amorphous InGaZnO4 of low density (5.24 g/cm³), O atom (bonded to 2 In and 1 Ga at 1.81 to 2.16 Å), defect-free, quenched sample 2
functional: r2SCAN with semicore states
remark: such values missed their lab check; a learned potential made the glass
quadrupole coupling C_Q of ¹⁷O: 4.87 MHz